First-principles data

Crystal & Symmetry & Functional & min. E_g^dir (G0W0, HSE06 start) [eV] & Difference between the lowest direct and fundamental band gaps (E_dir − E_g) from G₀W₀ on top of HSE06 [eV] \\
\hline
HgZn3Te4 & I-42m & G0W0 from HSE06 & 1.89 & 0.00 \\
Ba3Al3N5 & P-1, no. 2 & G0W0 from HSE06 & 3.45 & 0.08 \\